Calculated properties

Compound; Symmetry; System; expt.; Functional; Remark; Result
TiMoSe4; P-6m2; neutral missing molybdenum atom (V_Mo), 24-atom cell; -; rSCAN; -; density of states within about 0.4 eV of the Fermi level 0.533 states/eV per atom
hcp Co; P6_3/mmc; substitutional platinum atom (Pt_Co), 6.25% Pt; -; GGA-PBE; -; "density of states within about 0.4 eV of the Fermi level 0.936 states/eV per atom; spin polarisation near the Fermi level -50.04 %; net spin moment of the cell 24.43 μB; largest spin moment on one atom 1.698 μB"
PdNi7Ge4Si4; Pm; lead incorporated on the germanium sublattice (Pb_Ge) (next to 6 Ni and 2 Si), 12.5% Pb; -; GGA-PBEsol; -; density of states within about 0.4 eV of the Fermi level 0.313 states/eV per atom
Zr2TiPdSi4; Pm; -; -; TPSS; -; density of states within about 0.4 eV of the Fermi level 0.436 states/eV per atom
Ta5B6; Cmmm; nitrogen incorporated on the boron sublattice (N_B) (site 3 of 3), 8.33% N; -; GGA-PBEsol; -; density of states within about 0.4 eV of the Fermi level 0.281 states/eV per atom
Hf5CP2N2; Cm; -; -; LDA; -; density of states within about 0.4 eV of the Fermi level 0.321 states/eV per atom
TaNbVN3; P3m1; oxygen incorporated on the nitrogen sublattice (O_N) (next to 3 Nb and 3 V), 16.7% O; -; r²SCAN; -; "density of states within about 0.4 eV of the Fermi level 0.227 states/eV per atom; spin polarisation near the Fermi level 50.97 %; net spin moment of the cell 0.709 μB; largest spin moment on one atom 0.677 μB"
Sr4Pt3AuAs4; Pmm2; neutral missing arsenic atom (V_As) (site 3 of 4), 24-atom cell; -; GGA-PBEsol; -; density of states within about 0.4 eV of the Fermi level 0.458 states/eV per atom
BaYCu2O5; P4/mmm; lithium incorporated on the copper sublattice (Li_Cu), 1 in 8; -; GGA-PBE; -; density of states within about 0.4 eV of the Fermi level 0.449 states/eV per atom
austenite (Fe); -; -; ordered moment 0.7 μB (fcc, for Fe, metastable fcc phase); PW91; -; "density of states within about 0.4 eV of the Fermi level 1.573 states/eV per atom; spin polarisation near the Fermi level 10.07 %; largest spin moment on one atom 0.960 μB"
Mn2Co3Ni3; P-4m2; copper incorporated on the nickel sublattice (Cu_Ni) (next to 4 Co, 4 Mn and 4 Ni), 16.7% Cu; -; GGA-PBE; -; "density of states within about 0.4 eV of the Fermi level 1.289 states/eV per atom; spin polarisation near the Fermi level -1.02 %; net spin moment of the cell 21.37 μB; largest spin moment on one atom 3.074 μB"
Au3Mg2; P-3m1; -; -; GGA-PBEsol; -; density of states within about 0.4 eV of the Fermi level 0.336 states/eV per atom
TiCoAgAl; P4mm; Hf substituting for Ti, under -3.6% of biaxial strain in the (001) plane, 1 in 8; -; GGA-PBEsol; -; "density of states within about 0.4 eV of the Fermi level 0.744 states/eV per atom; net spin moment of the cell 0.058 μB; largest spin moment on one atom 0.005 μB; spin polarisation near the Fermi level 0.53 %"
WN; P63/mmc; Sn substituting for W (site 1 of 2), 1 in 16; -; r²SCAN+rVV10; -; density of states within about 0.4 eV of the Fermi level 0.340 states/eV per atom
Re2WO9; P-3m1; -; -; GGA-PBE; -; density of states within about 0.4 eV of the Fermi level 0.187 states/eV per atom
AuCo3Sn4; P2/m; -; -; r²SCAN; -; density of states within about 0.4 eV of the Fermi level 0.677 states/eV per atom
LiMg2Ag3; P-3m1; -; -; r²SCAN; -; density of states within about 0.4 eV of the Fermi level 0.295 states/eV per atom
MgZn2As2P4; P-42m; -; -; r²SCAN; -; density of states within about 0.4 eV of the Fermi level 0.234 states/eV per atom
4H-Ag; P63/mmc; -; -; GGA-PBEsol; -; "density of states within about 0.4 eV of the Fermi level 0.264 states/eV per atom; highest zone-centre vibration of the computed cell 194.2 cm⁻¹"
LaPd2Sb2; P4/nmm; -; -; GGA-PBE; -; density of states within about 0.4 eV of the Fermi level 0.419 states/eV per atom
SnSiGe2; Pm; -; -; GGA-PBE; -; density of states within about 0.4 eV of the Fermi level 0.084 states/eV per atom
Si4Ge3C; P-43m; boron incorporated on the silicon sublattice (B_Si), 1 in 16; -; GGA-PBE; doubtful; density of states within about 0.4 eV of the Fermi level 0.169 states/eV per atom
ZrNb3B8; P6/mmm; -; -; GGA-PBEsol; -; density of states within about 0.4 eV of the Fermi level 0.292 states/eV per atom
TaSi4C5; P3m1; germanium incorporated on the silicon sublattice (Ge_Si) (site 1 of 4), 1 in 16; -; GGA-PBEsol; doubtful: the average over energy may be far from the value at the Fermi level itself, and can even change the other way; density of states within about 0.4 eV of the Fermi level 0.187 states/eV per atom